Calculated properties

Task: estimate the DD-PBE0 on HSE06 geometries result for a substitutional Y impurity at the Hf site neighboring a substitutional F impurity at the O site (Y_Hf–F_O) in tetragonal hafnium orthosilicate in I4_1/amd, tetragonal (charge -1, spin 1/2, about Cs symmetry, nucleus: Si with 4 O at 1.64 to 1.68 Å, 2.89 Å from the atom with the most spin) (remark: this charge is never the stable one).
Answer: atomic spin population (Voronoi partitioning) 0.116 electrons

Q: What does transition-state theory on HSE06-D3(BJ)//r²SCAN+rVV10 with a CCSD(T) cluster correction give for the reaction CH3(g) + H* → CH4(g) (abstraction by a radical) at a surface Ge atom next to Ge on H-saturated Si(001)-(2×1) surface (2.36 nm² cell) (remark: r2SCAN+rVV10 missed its lab check on barriers)?
A: The log10 of the gas-surface reaction rate per available site (s⁻¹) at a reactant partial pressure of 1 Torr and 400 °C is 4.3, the log10 of the gas-surface reaction rate per available site (s⁻¹) at a reactant partial pressure of 1 Torr and 600 °C is 4.5, the log10 of the gas-surface reaction rate per available site (s⁻¹) at a reactant partial pressure of 1 Torr and 800 °C is 4.6 and the log10 of the gas-surface reaction rate per available site (s⁻¹) at a reactant partial pressure of 1 Torr and 1000 °C is 4.7.

Q: What does DD-PBE0 on HSE06 geometries give for a substitutional Hf impurity at the Ge site (Hf_Ge) in alpha-quartz germanium oxide in P3_121, trigonal (charge +1, spin 1/2, about C1 symmetry, nucleus: O with 2 Ge at 1.75 Å, 2.91 Å from the atom with the most spin)?
A: The isotropic part of the ¹⁷O hyperfine tensor is -6.06 MHz, the A_dip(¹⁷O) (A∥ = A_iso + 2A_dip) is -2.53 MHz, the quadrupolar coupling constant χ of oxygen-17 is -7.35 MHz and the atomic spin population (Voronoi partitioning) is 0.012 electrons.

Q: What does r2SCAN give for Ni3Si in Pm-3m (L12 structure, in shear on (111) along [11-2], other stresses relaxed)?
A: The energy increase ΔE relative to the unsheared crystal at 1.4% shear strain is 0.7 meV per atom and the energy increase ΔE relative to the unsheared crystal at 3.5% shear strain is 3.9 meV per atom.

Task: estimate the r²SCAN+rVV10 result for the band of the Si-O stretch of OH bonded to Si (mixed with the bend of OH bonded to Si; motion of the slab's own bonds; 6 modes per cell) at the reacting site after the step Hf-O-H* + TiCl4 → Hf-O-TiCl3* + HCl (earlier: HfCl4 binds at O-H and loses Cl as HCl, then H2O replaces the grafted group's Cl with OH, releasing HCl (three times)) on α-cristobalite SiO2(101) surface with 4.9 single silanol groups per nm² (1.6 nm² cell) (remark: the product may have lower forms).
Answer: d_avg of the bonds involved in the stretching mode 1.617 Å, Cartesian interatomic force constant along the bond 28.4 eV/Å² and weight of the assigned motion in the band 60 %

Task: estimate the r²SCAN+rVV10 result for zinc blende AlN with Be on 12.5% of the cation sites and Ti on 12.5% of the cation sites (stress-free, one quasi-random Al36Be6Ti6N48 cell).
Answer: average Bader charge per Al atom 2.49 e, average Bader charge per Ti atom 2.02 e, average Bader charge per Be atom 1.73 e and average Bader charge per N atom -2.34 e

Q: What does r2SCAN give for an O atom (bonded to 3 In at 2.02 to 2.14 Å) in amorphous In-Ga oxide (In:Ga = 2:1) (defect-free, quenched sample 6) (remark: such values missed their lab check; a learned potential made the glass)?
A: The oxygen-17 quadrupolar coupling C_Q is 5.82 MHz and the η (EFG) is 0.39.

Q: What does HSE06 give for Ir on Pb's site in Pb2ZrTiO6 in R3m (on the 3a site with 9 O neighbours at a mean 2.77 Å) (remark: a lower state may be missing; a further charge may be stable)?
A: The most positive stable charge is 4 e and the minimum stable charge state is -1 e.

Task: estimate the CCSD(T)//ωB97X-D3(BJ) result for the gas-phase reaction Al(CH3)3 + HOSiH2OSiH2OH → Al(OSiH2OSiH2OH)(CH3)2 + CH4 (path: direct proton transfer from the second OH; second reactant: a molecular model of a pair of neighbouring silanols; surface modeled: silica) (remark: not checked against measurements).
Answer: activation enthalpy ΔH‡ at 298 K for the singlet pathway from isolated reactants -28.9 kJ mol⁻¹

Task: estimate the one-shot HSE06 on r²SCAN+rVV10 orbitals and geometries result for a free-standing (100) film of 6 cation layers cut from polar orthorhombic (Pca21) HfO2 (polar axis c, 1×2 cell, bare, doped with 1 Y for Hf and 1 interstitial H per 51 Å² cell, dopants in the outermost cation layer) (remark: not checked against measurements; the doped film is only metastable).
Answer: solution energy, taking up bixbyite Y2O3 and H2O and giving off monoclinic HfO2 -1.393 eV per Y

Task: estimate the r2SCAN result for an O atom (bonded to 3 In and 1 Zn; 2.55 Å from the defect) at an O vacancy with one H 2.8 Å away (charge -1; as H on metal; the missing O was bonded to 4 In; the metals nearest to the vacant site are In at 1.7 Å, In at 2.0 Å, In at 2.2 Å, In at 2.4 Å and Ga at 3.4 Å) in amorphous In-Ga-Zn-O (In:Ga:Zn = 3:2:1) (remark: such values missed their lab check; a learned potential made the glass; it may ionize in a larger cell; metals trap two of the electrons, and in HSE06 such forms are almost never as stable as charge +1).
Answer: oxygen-17 quadrupolar coupling C_Q 3.52 MHz and η (EFG) 0.68

Q: What does ωB97X-D3(BJ) give for the pre-reactive complex for the protonolysis reaction PtH2F4 + H2 → PtH3F3 + HF in the gas phase (singlet)?
A: The ΔS(298 K, 1 bar) relative to separated reactants is -71.7 J/(mol K) and the total Hirshfeld charge of the reactant 1 fragment is 0.00 e.

Task: estimate the PBE0-D3(BJ)/SMD//B3LYP-D4 result for Ge(GeH3)3-GeH3 + F⁻ + NH4⁺ in water, Ge-Ge bond cleavage (cluster model of germanium) (3 further explicit waters, etchant at 1 mol/L, its parts already together, direct path with no adduct) (remark: this method missed its lab check).
Answer: free energy of the pre-reaction complex with respect to the isolated reactants at 25 °C 24.6 kJ mol⁻¹, ΔG(INT) relative to isolated reactants (bond cleaved, new group on central atom, T = 25 °C) 147.0 kJ mol⁻¹, ΔG(separated reactants → TS2) at 25 °C (H transfer) 171.1 kJ mol⁻¹ and relative Gibbs energy of the post-reaction complex (25 °C, separated reactants as zero) 87.1 kJ mol⁻¹

Q: What does PBEsol give for the band of the O-H stretch of OH bonded to Hf (one mode per cell) at the reacting site before the step O-H* + TiCl4 → O-TiCl3* + HCl on hydroxylated (-111) face of monoclinic-phase HfO2 with singly coordinated OH at 2.3 nm⁻² and bridging OH at 2.3 nm⁻² (1.3 nm² cell) (remark: not checked against measurements)?
A: The IR intensity per cell with the field normal to the surface is 11 km/mol.

Q: What does RPBE on r²SCAN geometries give for Sn migration by the vacancy mechanism in TiB2 in P6/mmm (on Ti's site, paired with a vacancy of Ti) (remark: not checked against measurements; may not be converged with the cell's size)?
A: The solute–vacancy binding energy (positive = attractive) is 0.56 eV.

Task: estimate the HSE06 ΔSCF result for an O atom (bonded to 1 H at 1.02 Å and 2 Ga at 1.86 to 2.02 Å; bonded to the added H; 4.2 Å into the amorphous InGaZnO4 from the interface) at a Ga vacancy with added H (charge -2; 3.0 Å into the amorphous InGaZnO4 from the interface) in a stack of amorphous SiO2 on amorphous InGaZnO4 (remark: atoms' shifts narrowly missed their lab check; one small model of the interface; includes a wider rearrangement of the stack).
Answer: O 1s core-level shift relative to the same atom in the defect-free structure -0.09 eV

Q: What does transition-state theory on PBEsol with r²SCAN+rVV10's prefactor give for a lone Mg adatom at a step of Ir(100) whose edge runs along a close-packed row (remark: the same calculation in r2SCAN+rVV10 missed its lab check on barriers)?
A: The step-down hop rate per path at 25 °C is 0.00013 s⁻¹, the step-down hop rate per path at 100 °C is 0.29 s⁻¹, the step-down hop rate per path at 250 °C is 1900 s⁻¹ and the step-down hop rate per path at 400 °C is 240000 s⁻¹.

Q: What does PBEsol give for (100) cleavage through a layer of substitutional Al on Fe sites in cubic elemental iron in Im-3m, cubic (3.22 Al per nm² or 1 per 4 primitive cells of the plane, neutral cell, cut between atomic planes 1.39 Å apart) (remark: not checked against measurements)?
A: The relaxed W_sep (total for the two surfaces) is 5.69 J m-2.

Q: What does RPBE//rev-vdW-DF2 give for cleavage of Al(CH3)BrCl* into Al(CH3)Cl* + Br* on a D0₂₃ ZrAl3(110) slab terminated by Al (remark: this method puts whole depositions too far uphill)?
A: The reaction energy for separately adsorbed reactants and products is -0.13 eV.

Q: What does B3LYP-D4/C-PCM give for the cleavage of the Hf–O bond by HCl in water for the HfF3-OHf(OH)3 cluster model of HfO2 (3 further explicit waters, etchant at 1 mol/L, its parts already together, a path on which the metal first binds the new group) (remark: this method missed its lab check; the metal has fewer neighbors than in many solids, so may react far more easily than its film; the metal may hold too few waters; ωB97M-V's barriers on metals are below measured ones; forms with a further bridge, which can be much lower, were left out)?
A: The free energy rise between the two structures that determine the ωB97M-V barrier (25 °C) is 58.5 kJ mol⁻¹.

Task: estimate the PBEsol result for P_Ta at a ⟨100⟩-type edge dislocation in cubic tantalum metal in Im-3m, cubic (Burgers vector ⟨100⟩, line along ⟨011⟩, glide plane (011), one defect per 9.3 Å of line).
Answer: P nearest-neighbour distance in bulk 2.79 Å and Lowdin charge of P, bulk -0.19 e

Task: estimate the optB86b-vdW on r²SCAN geometries result for vacancy-assisted Fe migration in cubic rhodium aluminide in Pm-3m, cubic (on Al's site, paired with a vacancy of Al) (remark: the same calculation in r2SCAN missed its lab check).
Answer: activation energy for diffusion with a frozen-in vacancy concentration 2.57 eV

Q: What does optB88-vdW//rev-vdW-DF2 give for the reaction cyclo[CCHCHCHCHCH]* → cyclo[CCCHCHCHCH]* + H* on Si-terminated Mo5Si3(110) (remark: not checked against measurements)?
A: The reaction energy for separately adsorbed reactants and products is -0.50 eV.

Q: What does DD-r²SCAN give for a substitutional S impurity at the As site (S_As) in zincblende aluminium arsenide (in its lowest form at each charge) (remark: not checked against measurements)?
A: The isotropic elastic dipole in charge state +1 with the Fermi level at the VBM (positive for lattice expansion) is -2.7 eV.

Task: estimate the r²SCAN molecular dynamics result for the recoil ejection of S from the surface of O-modified monolayer MoS2 (5.7 O/nm²) (kick along the outward normal to the S atom, which has 2 S-Mo and 1 S-S bonds to the surface and lies 4.55 Å below the highest atom, 1.40 nm² cell at 0 K, one trajectory after a recoil of 6.802 eV).
Answer: outward z-displacement of S at time 96.85 fs 3.54 Å, outward z-displacement of S at time 117.7 fs 4.05 Å and outward z-displacement of S at time 138.7 fs 4.55 Å

Task: estimate the r2SCAN result for an O atom (bonded to 3 Ga at 1.85 to 1.96 Å) in glassy Ga2O3 (defect-free, quenched sample 5) (remark: such values missed their lab check; a learned potential made the glass).
Answer: oxygen-17 quadrupolar coupling C_Q 5.03 MHz and η (EFG) 0.79

Q: What does r2SCAN give for a substitutional Si impurity at the Ga site neighboring a substitutional Li impurity at the Ga site (Si_Ga–Li_Ga) in wurtzite gallium(III) nitride (charge 0, Cs symmetry, local vibrational mode: the 10th highest of 11, in a phonon gap) (remark: its lab check passed, but had no case like this)?
A: The wave number within the harmonic approximation is 399 cm^-1 and the harmonic frequency with ⁶Li replacing ⁷Li at the defect's Li site is 408 cm^-1.

Q: What does optB88-vdW on rev-vdW-DF2 geometries give for an ordered monolayer of the amine C4H11N (R-NH2 → RNH2*, R = butyl) on unmodified TiC (100) surface (4.29 molecules per nm², 2 per cell) (remark: this kind of calculation missed its lab check; such changes were mostly too negative; noisy by about 0.05 eV)?
A: The work function difference (coated minus uncoated) is -2.21 eV.

Q: What does PBEsol ΔSCF on r²SCAN+rVV10 geometries give for a C atom (bonded to 3 H and N; one of 2 alike) of intact adsorbed HNMe2 on clean GaAs(110) slab (coverage 0.74 per nm²) (remark: not checked against measurements)?
A: The ΔBE C 1s vs. HNMe2(g), C bonded to 3 H and N is -0.35 eV.

Q: What does HSE06 on r²SCAN geometries give for amorphous TeO2 with one added Rh atom (charge +3, Fermi level at mid-gap, mean over cells' lowest sites) (remark: not checked against measurements; a learned potential made the glass)?
A: The insertion energy relative to an isolated Rh atom is -3.28 eV.

Task: estimate the r²SCAN+rVV10 result for monoclinic (P21/c) HfO2 with La on 6.25% of the cation sites and W on 3.12% of the cation sites (stress-free, one quasi-random Hf29La2WO64 cell) (remark: not checked against measurements).
Answer: polycrystalline bulk modulus in the Hill approximation 161 GPa and Hill shear modulus, GH 91 GPa

Task: estimate the r²SCAN on r²SCAN+rVV10 geometries result for Mg substituting for Hf at the 180° domain wall on (100) in ferroelectric orthorhombic (Pca2_1) Hf0.5Zr0.5O2 (with the tetragonal pattern reversed and the polar layers in register, cations ordered in planes that alternate along c, charge -2, defect at (0, 0, 0) of the non-polar parent's cell, one defect per 51 Å² of wall) (remark: not checked against measurements; uncorrected for its images' field, which can attract the wall).
Answer: abs(ΔE) between the two domains 0.011 eV